First-principles data

Calculations on a neutral vacant oxygen site (VO) (2-fold site) in hexagonal LiKSO$_{4}$ (42-atom cell, μ$_{i}$ = μ$_{i}$(pure element)) with DFT-PBEsol yield a ΔE$_{f}$ of 3.2 eV.